Computed values

We ran LDA on neutral H in an interstitial position in Al3GaIn2N6 (P3m1, no. 156) (supercell size: 36 atoms, reference: pure elements) (remark: doubtful: it includes the strain energy of another functional's geometry) and found that its defect formation energy is 1.20 eV. We ran r²SCAN on the (100) facet of NiCo2Si6 (Immm, no. 71) (3.8-Å-thick slab) and found that its work function is 4.79 eV. We ran PBE+D3(BJ) on the (100) surface of HgZn2Se3 (Imm2) (8.2 Å film) and found that its ionization energy is 5.53 eV. When a neutral vacant La site in NbLaBa2O6 (C2/m, no. 12) (40-atom simulation cell) is calculated with r²SCAN, the mean outward shift of the defect site's first shell of neighbours is -0.027 Å and the largest shift of a host atom is 0.408 Å.